Calculated properties

clean Si(001)-(2×1) surface, band of the rock of NH2 bonded to Ge (one mode per cell) at the reacting site after the step NH3(g) → NH2* + H* (at neighbouring atoms of two dimers in one row (bare Ge and bare Ge)), slab model with a cell area of 2.4 nm² | rev-vdW-DF2 (remark: not checked against measurements; the product may have lower forms) | infrared intensity (per cell, field normal to the surface) 0.7 km/mol
β-Si3N4(0001) functionalized with NH2 at 6.0/nm² and NH at 6.0/nm², band of the Hf-N stretch of NH2 bonded to Hf (mixed with the rock of CH3 bonded to N; 2 modes per cell) at the reacting site before the step N-Hf(NH2)(NMe2)2* + NH3 → N-Hf(NH2)2(NMe2)* + HNMe2 (earlier: Hf(NMe2)4 binds at N-H and loses NMe2 as HNMe2, then NH3 replaces the grafted group's NMe2 with NH2, releasing HNMe2), slab model with a cell area of 1.5 nm² | rev-vdW-DF2 (remark: not checked against measurements; less sure, as it couples to atoms that were held) | infrared intensity (per cell, field normal to the surface) 20 km/mol
OH-terminated amorphous SiO2 (4.1 OH nm⁻²), band of the rock of CH3 bonded to C (mixed with the rock of CH2 bonded to C and O; the 3rd highest in wavenumber of 3 such; one mode per cell) at the reacting site after the step O-H* + SiMe3(OEt) → O-SiMe2(OEt)* + CH4, slab model with a cell area of 1.5 nm² | rev-vdW-DF2 (remark: not checked against measurements; one small patch, and a learned potential made the glass; the product may have lower forms) | infrared intensity (per cell, field normal to the surface) 0.5 km/mol
amorphous InGaZnO4 with 6.9 OH per nm², band of the Ga-O stretch of OH bonded to Ga (one mode per cell) at the reacting site after the step O-SiH2(NHtBu)* + H2O → O-SiH2(OH)* + tBuNH2 (earlier: SiH2(NHtBu)2 binds at O-H and loses NHtBu as tBuNH2), 1.2 nm² cell | PBEsol (remark: not checked against measurements; one small patch, and a learned potential made the glass; the product may have lower forms; rough, from few k-points) | infrared intensity (per cell, summed over both in-plane directions) 120 km/mol
hydroxylated α-Al2O3(0001) (15.3 bridging OH/nm²), band of the C-C stretch of CH bonded to two C and Hf (mixed with the bend of CH bonded to two C and Hf; C-C stretch of CH3 bonded to C; the 4th highest in wavenumber of 4 such; one mode per cell) at the reacting site after the step O-H* + Hf(MeCp)2Me(OMe) → O-Hf(MeCp)2(OMe)* + CH4, slab model with a cell area of 1.4 nm² | PBEsol (remark: not checked against measurements; the product may have lower forms) | infrared intensity (per cell, field normal to the surface) 0.1 km/mol
Ru(0001), with a quarter layer of O in hcp hollows (2×2), band of the antisymmetric C-H stretch of CH3 bonded to C (the higher in wavenumber of 2 such; one mode per cell) at the reacting site after the step ZnEt2 → ZnEt* + Et*, 1.0 nm² cell | r2SCAN+rVV10 (remark: not checked against measurements; the product may have lower forms) | infrared intensity (per cell, field normal to the surface) 0.0 km/mol
hydroxylated m-HfO2(-111) with 2.3 terminal and 2.3 bridging OH groups per nm², band of the bend of CH bonded to two C and Hf (mixed with the C-C stretch of CH bonded to two C and Hf; the 4th highest in wavenumber of 6 such; 4 modes per cell) at the reacting site after the step O-H* + HfCp2Cl2 → O-Hf(C5H5)2Cl* + HCl, slab model with a cell area of 1.3 nm² | PBEsol (remark: not checked against measurements; the product may have lower forms) | infrared intensity (per cell, field normal to the surface) 12 km/mol